Within PBEsol ΔSCF on HSE06 geometries, an O atom (bonded to 2 Si at 1.63 to 1.64 Å with an angle of 125°; 3.0 Å from the defect's centre; 2.8 Å into the amorphous SiO2 from the interface) at a Si dangling bond (backed by three C) with added F (charge 0; 0.3 Å into the amorphous SiO2 from the interface) in a stack of SiO2/4H-SiC(1-100) stack (remark: atoms' shifts narrowly missed their lab check; one small model of the interface) is found to have a core-level O 1s binding-energy shift (relative to the same atom without the defect) of -0.08 eV, an initial-state part of the O 1s shift (relative to the same atom without the defect) of -0.15 eV and a final-state (screening) part of the O 1s shift (relative to the same atom without the defect) of 0.07 eV.
Within PBEsol ΔSCF on r2SCAN+rVV10 geometries, a C atom (bonded to 3 H and C) of intact adsorbed BuOH on bare Ru(0001) (coverage 0.99 per nm²) (remark: not checked against measurements) is found to have a core-level C 1s binding-energy shift (relative to C bonded to 3 H and C in gaseous BuOH, after adding the adsorbate-free surface's work function) of -0.98 eV.